{"compound": "NaCuAl2Se4", "space_group": "I-42m", "method": "r²SCAN + SOC", "r2SCAN+SOC band gap [eV]": 1.51}
{"compound": "Bi(IO₃)₃", "space_group": "P2₁/c, No. 14", "method": "r²SCAN + SOC", "r2SCAN+SOC band gap [eV]": 3.12}
{"compound": "RbLi₂AcSb₂", "space_group": "P-3m1, No. 164", "method": "r²SCAN + SOC", "r2SCAN+SOC band gap [eV]": 0.95}
{"compound": "ordered Hg₀.₅Cd₀.₅Br", "space_group": "R-3m, No. 166", "method": "r²SCAN + SOC", "r2SCAN+SOC band gap [eV]": 1.89}
{"compound": "NaYTeSe", "space_group": "R3m, No. 160", "method": "r²SCAN + SOC", "r2SCAN+SOC band gap [eV]": 1.37}
{"compound": "RbLa(CO₃)₂", "space_group": "C2/c, No. 15", "method": "r²SCAN + SOC", "r2SCAN+SOC band gap [eV]": 4.88}
{"compound": "zinc telluride", "space_group": "P6₃mc, No. 186", "method": "r²SCAN + SOC", "r2SCAN+SOC band gap [eV]": 1.61, "experimental value": "ZnTe (F-43m): band gap 2.3 eV (300 K)"}
{"compound": "Rb3La3CeS8", "space_group": "R-3m", "method": "r²SCAN + SOC", "r2SCAN+SOC band gap [eV]": 1.48}